DFT results

Hf2MnIr in Fm-3m, Co substituting for Ir, 1 in 8 by DFT-HSE06 (remark: doubtful: it includes the strain energy of another functional's geometry) -> substitution energy E_sub 1.79 eV
Pd2BaGeAs in I4/mmm, no. 139, neutral Pd-site vacancy (VPd) (5-fold site), 30-atom supercell, referenced to the pure elements by DFT-HSE06 (remark: doubtful: it includes the strain energy of another functional's geometry) -> energy of formation 1.79 eV